monoclinic lithium boron nitride, V_B center by r²SCAN with HSE06 band edges => luminescence band width at 300 K for capture of a hole by the defect with charge 0 0.73 eV
pseudowollastonite-type barium germanate, O_i center by r²SCAN with HSE06 band edges => free-to-bound emission linewidth at 300 K (electron capture in charge state +1) 0.78 eV
chalcopyrite CuBSe2, V_Se center by r²SCAN with HSE06 band edges (remark: further charges may be stable) => free-to-bound emission linewidth at 300 K (electron capture in charge state 0) 0.25 eV
WMg3O6 [R-3, rhombohedral], V_Mg center by r²SCAN with HSE06 band edges => free-to-bound emission linewidth at 300 K (electron capture in charge state -1) 0.78 eV
ferroelectric orthorhombic hafnium oxide, S_O center, on the 4a site, fractional coordinates 0.13, 0.43, 0.36 by r²SCAN with HSE06 band edges (remark: further charges may be stable) => free-to-bound emission linewidth at 300 K (electron capture in charge state +2) 1.01 eV
MoIn2O6 [P42/mnm, tetragonal], Mo_i center by r²SCAN with HSE06 band edges (remark: further charges may be stable) => luminescence band width at 300 K for capture of a hole by the defect with charge +5 0.48 eV
benitoite-type BaSi4O9, K_Ba center by DD-RSH-CAM (remark: further charges may be stable) => free-to-bound emission linewidth at 300 K (electron capture in charge state 0) 0.97 eV
SnMgAg2S4 [I-4, tetragonal], Sb_Sn center by r²SCAN with HSE06 band edges => luminescence band width at 300 K for capture of a hole by the defect with charge 0 0.35 eV